Simulation summary

Compound & Case & Functional & Alloy formation energy referenced to the corresponding SrBi$_{2}$O$_{4}$ and BaBi$_{2}$O$_{4}$ sheets [meV/atom] \\
\hline
BaSrBi$_{4}$O$_{8}$ (barium strontium bismuth oxide) & 2D sheet & PBE & 3.875 \\